LaYPt₄Sn₄ (space group P4mm, #99) / DFT-PBEsol / formation energy -0.8 eV/atom
RhNi2Cu (space group Cmmm) / rSCAN / electronic density of states near the Fermi level (within about 0.2 eV) 1.060 states/eV per atom / average electron speed at the Fermi level 3.044 10⁵ m/s / max. atomic spin moment m_s 0.546 μ_B
Li4CrNi3O8 (space group R-3m) / DFT (r2SCAN) / max. atomic spin moment m_s 2.280 μ_B
2H-tin disulfide, +0.5% biaxial strain in the (0001) plane / PBE+D3(BJ) / volume 23 Å3/atom
Zr₃PtSi₄ (space group Pm, #6) / SevenNet-0 (machine-learned potential) / volume 17 Å3/atom
Sr₂BiNbO₆ (space group P4/mmm, #123) / DFT (r2SCAN) (remark: doubtful: it includes the strain energy of another functional's geometry) / formation energy -2.5 eV/atom
SrSnTi₂O₆ (space group P4/mmm, #123), at 2 GPa / DFT-PBEsol (remark: doubtful) / m_e* 0.59 m_e
Cd₂CuO₃ (space group Immm, #71), +0.5% biaxial strain in the (100) plane / DFT-PBEsol / volume 12 Å3/atom
Pb2ZrTiO6 (space group P4/mmm) / hybrid DFT (HSE06) / computed band gap 3.3 eV
Ir₅CoSi₂Ge (space group Pm, #6) / DFT-PBE (remark: doubtful: it includes the strain energy of another functional's geometry) / formation energy -0.2 eV/atom
γ-tungsten trioxide / DFT-PBE (remark: doubtful) / m_e* 0.35 m_e; vs expt.: electron mass = 0.9 m_e (298 K, approximate value)
H₂CdGeO₄ (space group Pm, #6), -3% biaxial strain in the (001) plane / DFT-PBEsol / m_e* 0.26 m_e